[r2SCAN] PtRh3Mn4 (P4/mmm): density ρ = 10.63 g cm⁻³, energy relative to competing phases = 16 meV atom⁻¹, cohesive energy E_c = 4.87 eV atom⁻¹, DOS at E_F = 0.69 per eV per atom
[r²SCAN+rVV10] GaHg5P2O (P-1): density ρ = 9.37 g cm⁻³, energy relative to competing phases = 74 meV atom⁻¹, cohesive energy E_c = 2.26 eV atom⁻¹, DOS at E_F = 0.13 per eV per atom
[r2SCAN] MoLa3O6 (P6_3/mcm): density ρ = 5.42 g cm⁻³, energy relative to competing phases = 258 meV atom⁻¹, cohesive energy E_c = 6.48 eV atom⁻¹
[r²SCAN+U] Mn3BeO4 (I-42m): density ρ = 4.39 g cm⁻³, energy relative to competing phases = 58 meV atom⁻¹
[r²SCAN+rVV10] NbLaS4 (C2/c): density ρ = 4.28 g cm⁻³, energy relative to competing phases = 89 meV atom⁻¹, cohesive energy E_c = 5.50 eV atom⁻¹
[r²SCAN+rVV10] CoBiYS5 (Pmc2_1): density ρ = 5.63 g cm⁻³, energy relative to competing phases = 156 meV atom⁻¹, cohesive energy E_c = 4.34 eV atom⁻¹, DOS at E_F = 0.33 per eV per atom
[r²SCAN+rVV10] TiNd3Sb5 (P6_3/mcm): density ρ = 7.55 g cm⁻³, energy relative to competing phases = 29 meV atom⁻¹, DOS at E_F = 0.35 per eV per atom
[r2SCAN] Ni2Pd3Cu2Au (P-4m2): density ρ = 11.78 g cm⁻³, energy relative to competing phases = 62 meV atom⁻¹, cohesive energy E_c = 4.13 eV atom⁻¹, DOS at E_F = 0.71 per eV per atom